crystal & space group & method & formation energy [eV/atom] & experiment \\
\hline
Mg6Ti9N16 & P2/m & r²SCAN & -1.56 & - \\
BaCo₂B₂ & I4/mmm & r²SCAN & -0.22 & - \\
gallium sesquioxide & Pnma & r²SCAN & -2.09 & Ga2O3 (C2/m): formation enthalpy = -259.9 kcal/mol (298 K) \\
HfNb₉C₂P₇SBr & R3m & r2SCAN+D4 & -1.12 & - \\